HISS gives hexagonal Mn4AgC2As (space group P-6m2, hexagonal) (remark: doubtful) a density of states within about 0.2 eV of the Fermi level of 0.332 states/eV per atom. LDA gives tetragonal ordered CaIn0.8Al0.2 (space group P4/mmm, tetragonal) (lattice fixed to that of Ca5Mg4Al) a density of states within about 0.2 eV of the Fermi level of 0.493 states/eV per atom. PBEsol predicts that orthorhombic CeGa (space group Cmcm, orthorhombic) ((001) in-plane biaxial strain of -2%) (remark: doubtful) has a density of states within about 0.2 eV of the Fermi level of 3.622 states/eV per atom. PBEsol gives cubic YAuZn4 (space group F-43m, cubic) a density of states within about 0.2 eV of the Fermi level of 0.543 states/eV per atom. HISS gives infinite-layer SrCuO2 (uniaxial [001] strain of +0.75%) a density of states within about 0.2 eV of the Fermi level of 0.134 states/eV per atom, an energy relative to the unstrained cell of 0.424 meV/atom and a uniaxial stress, positive in tension of 1.339 GPa. HISS predicts that tetragonal CaTi2In4 (space group I4/mmm, tetragonal) has a density of states within about 0.2 eV of the Fermi level of 0.570 states/eV per atom, a shear modulus (Hill average) of 40.53 GPa, a Young's modulus (Hill average) of 103.3 GPa, an elastic constant C11 of 124.8 GPa, an elastic constant C12 of 64.87 GPa and an elastic constant C13 of 39.33 GPa. BLYP predicts that tetragonal ZrNbNi2Si4 (space group P4mm, tetragonal) has a density of states within about 0.2 eV of the Fermi level of 0.701 states/eV per atom. LDA gives orthorhombic CoPd2 (space group Immm, orthorhombic) ((001) in-plane biaxial strain of +2.25%) a density of states within about 0.2 eV of the Fermi level of 0.957 states/eV per atom, a mean Fermi velocity of 3.314 10⁵ m/s, a spin polarisation near the Fermi level of -69.14 %, a largest spin moment on one atom of 1.960 μB, a magnetocrystalline anisotropy (positive for an easy axis) of 0.063 meV/atom and a magnetocrystalline anisotropy per volume (positive for an easy axis) of 0.761 MJ/m³. PBEsol predicts that orthorhombic Tl2Cu3Se4 (space group Fmmm, orthorhombic) has a density of states within about 0.2 eV of the Fermi level of 0.599 states/eV per atom. PBEsol gives trigonal Co3FeNi2 (space group P3m1, trigonal) a density of states within about 0.2 eV of the Fermi level of 1.174 states/eV per atom, a spin polarisation near the Fermi level of -61.79 % and a largest spin moment on one atom of 2.242 μB. LDA predicts that AuSnSb (space group P3m1) has a density of states within about 0.2 eV of the Fermi level of 0.447 states/eV per atom and a mean Fermi velocity of 11.02 10⁵ m/s. HSE06 predicts that trigonal TiNb3CN3 (space group P3m1, trigonal) (under biaxial strain of +1.6% in the (0001) plane, other dimensions fixed) has a density of states within about 0.2 eV of the Fermi level of 0.345 states/eV per atom.